Calculated properties

monoclinic gallium oxide, Mo substitutional on Ga (MoGa), charge +2, spin 1/2, on the Ga site with 6 O at a mean 2.00 Å, about Cs symmetry, nucleus: Ga with 6 O at 1.91 to 2.11 Å, 3.14 Å from the atom with the most spin, mean of 2 alike
functional: PBEsol on HSE06 geometries
nuclear quadrupole coupling constant (NQCC) of gallium-69: 15.1 MHz
N↑ − N↓ in the atom's Voronoi cell: 0.016 electrons